{"compound": "orthorhombic TiCoPtAl", "space_group": "Pmma", "system": "-0.75% uniaxial deformation along [010]", "method": "EAM (force field)", "energy relative to the unstrained cell [meV/atom]": 0.201, "uniaxial stress, positive in tension [GPa]": -0.575}
{"compound": "post-perovskite MgGeO3", "system": "-2% isotropic strain within the (100) plane", "method": "PET-OMAD-S (machine-learned potential)", "energy relative to the unstrained cell [meV/atom]": 10.78, "mean in-plane stress, positive in tension [GPa]": -10.01}
{"compound": "tetragonal CdHgZn2S4", "space_group": "I-42m", "system": "-1% uniaxial deformation along [001]", "method": "Stillinger-Weber (force field)", "energy relative to the unstrained cell [meV/atom]": 0.479, "uniaxial stress, positive in tension [GPa]": -0.680}
{"compound": "tetragonal CrPt2In", "space_group": "P4/mmm", "system": "+1.2% isotropic strain within the (001) plane", "method": "MACE-MPA-0 (machine-learned potential)", "energy relative to the unstrained cell [meV/atom]": 1.983, "mean in-plane stress, positive in tension [GPa]": 1.544}
{"compound": "trigonal AlSiSb", "space_group": "P3m1", "system": "+1.5% isotropic strain within the (11-20) plane", "method": "DFT (r2SCAN)", "energy relative to the unstrained cell [meV/atom]": 5.131, "mean in-plane stress, positive in tension [GPa]": 2.045}
{"compound": "tetragonal VPO5", "space_group": "P4_2/mbc", "system": "+1% uniaxial deformation along [001]", "method": "WC", "energy relative to the unstrained cell [meV/atom]": 0.696, "uniaxial stress, positive in tension [GPa]": 1.632}
{"compound": "hexagonal CaSb", "space_group": "P6_3/mmc", "system": "+3% isotropic strain within the (0001) plane", "method": "hybrid DFT (HSE06)", "remark": "doubtful", "energy relative to the unstrained cell [meV/atom]": 15.46}
{"compound": "triclinic Zn2Ge2PAs3", "space_group": "P1", "system": "-1% uniaxial deformation along [100]", "method": "DFT (r2SCAN)", "energy relative to the unstrained cell [meV/atom]": 0.809, "uniaxial stress, positive in tension [GPa]": -1.146}